Simulation summary

formula  symmetry  theory  mean Ca Bader volume [Å3]  mean La Bader volume [Å3]  mean Rh Bader volume [Å3]
CaLa3Rh2  C2/m  r²SCAN  19.3  32.6  37.1